First-principles data

formula	symmetry	system	functional	remark	result	experiment
Ca2N	R-3m, no. 166	-	r2SCAN+D3(BJ)	-	DOS within ~0.4 eV of EF 0.273 states/eV per atom	-
Nb4CN2	I-4m2	-	rSCAN	-	DOS within ~0.4 eV of EF 0.430 states/eV per atom	-
Ta2TiWC2N2	P3m1	2 + 2 superlattice	r2SCAN	-	DOS within ~0.4 eV of EF 0.377 states/eV per atom	-
YAgMg	P63/mmc, no. 194	-	LDA	-	DOS within ~0.4 eV of EF 0.798 states/eV per atom	-
Sb3AlAs4	Pmm2, no. 25	-	PBE	-	DOS within ~0.4 eV of EF 0.262 states/eV per atom	-
VMoN2	P-6m2, no. 187	-	revTPSS	-	DOS within ~0.4 eV of EF 0.429 states/eV per atom	-
TiHfCN	P4/mmm, no. 123	-	r2SCAN	-	DOS within ~0.4 eV of EF 0.298 states/eV per atom	-
fcc Pb	-	-	PBE	doubtful	DOS within ~0.4 eV of EF 0.504 states/eV per atom	-
Fe2CoNiB4	Pm, no. 6	1 + 1 superlattice	AM05	-	DOS within ~0.4 eV of EF 0.591 states/eV per atom; maximum spin magnetic moment on a single atom 0.834 μ_B	-
AgPd	P3m1, no. 156	4 + 4 superlattice	PBE	doubtful	DOS within ~0.4 eV of EF 0.885 states/eV per atom	-
CoRhNi2Cu2	Pmm2, no. 25	2 + 2 superlattice	LDA	-	DOS within ~0.4 eV of EF 1.292 states/eV per atom; spin polarization near the Fermi level -42.56 %; maximum spin magnetic moment on a single atom 1.643 μ_B	-
ZrSnSe2S2	Pm, no. 6	3 + 3 superlattice	PBE+D3(BJ)	-	DOS within ~0.4 eV of EF 0.192 states/eV per atom	-
Ta2MoCo	Fm-3m, no. 225	-	PBE	-	DOS within ~0.4 eV of EF 0.697 states/eV per atom; spin polarization near the Fermi level 29.36 %; maximum spin magnetic moment on a single atom 0.972 μ_B	-
Mg2CdAsP	P-4m2, no. 115	2 + 2 superlattice	PBEsol	doubtful: differences from other cells or methods may come from unequal k-meshes, smearings or other settings	DOS within ~0.4 eV of EF 0.136 states/eV per atom	-
VCrS4	I-4, no. 82	1 + 1 superlattice	LDA	doubtful: the average over energy may be far from the value at the Fermi level itself, and can even change the other way	DOS within ~0.4 eV of EF 0.471 states/eV per atom; spin polarization near the Fermi level 75.47 %	-
ZrTiN	Pmn21, no. 31	-	vdW-DF-cx	-	DOS within ~0.4 eV of EF 0.537 states/eV per atom	-
NbWSe2S2	P3m1, no. 156	2 + 2 superlattice	LDA	doubtful	DOS within ~0.4 eV of EF 0.386 states/eV per atom	-
Ti4GaSn	P-6m2	1 + 1 superlattice	LDA	-	DOS within ~0.4 eV of EF 0.951 states/eV per atom	-
TaSbNb2C2S2	Pmm2, no. 25	1 + 1 superlattice	PBEsol	-	DOS within ~0.4 eV of EF 0.311 states/eV per atom	-
W6ReMo	P2/m, no. 10	1 + 1 superlattice	PBEsol	-	DOS within ~0.4 eV of EF 0.619 states/eV per atom; Voigt–Reuss–Hill shear modulus 152.5 GPa; Young's modulus (Voigt–Reuss–Hill average) 395.7 GPa	-
Cu	Fm-3m, no. 225	-	WC	-	DOS within ~0.4 eV of EF 0.298 states/eV per atom; direction-averaged Drude plasma frequency 9.083 eV; directionally averaged resistivity–mean free path product 6.529 10⁻¹⁶ Ω m²	plasma energy = 9.3 eV (optical constants)
Ti2Zr2SiGe	C2/m	2 + 2 superlattice	PBEsol	-	DOS within ~0.4 eV of EF 1.131 states/eV per atom	-
Hf3Ta3Ti2	Pmmm, no. 47	1 + 1 superlattice	LDA	-	DOS within ~0.4 eV of EF 1.765 states/eV per atom; maximum spin magnetic moment on a single atom 0.000 μ_B	-
ZrN	P63/mmc, no. 194	-	PBEsol	-	DOS within ~0.4 eV of EF 0.288 states/eV per atom	-
NiPdGe2	Pmn21, no. 31	2 + 2 superlattice	r2SCAN	-	DOS within ~0.4 eV of EF 0.310 states/eV per atom	-
Ta2Nb2C2TeS	Pmm2	3 + 3 superlattice	PBE	doubtful: the average over energy may be far from the value at the Fermi level itself, and can even change the other way	DOS within ~0.4 eV of EF 0.283 states/eV per atom	-
MgPtHgSi	P63mc, no. 186	-	WC	doubtful	DOS within ~0.4 eV of EF 0.386 states/eV per atom	-
CoNiPtCu3	P3m1, no. 156	1 + 1 superlattice	WC	-	DOS within ~0.4 eV of EF 0.730 states/eV per atom; spin polarization near the Fermi level -52.30 %; maximum spin magnetic moment on a single atom 1.770 μ_B	-
Nb6InPt	Pm-3, no. 200	1 + 1 superlattice	LDA	-	DOS within ~0.4 eV of EF 1.162 states/eV per atom	-
AlInGa2Sb4	P222	1 + 1 superlattice	r2SCAN	-	DOS within ~0.4 eV of EF 0.378 states/eV per atom	-
Au3CuSn2Sb2	P2/m, no. 10	1 + 1 superlattice	LDA (VWN)	-	DOS within ~0.4 eV of EF 0.397 states/eV per atom	-
NbWSe4	P-6m2, no. 187	-	PBE+D3(BJ)	-	DOS within ~0.4 eV of EF 0.396 states/eV per atom	-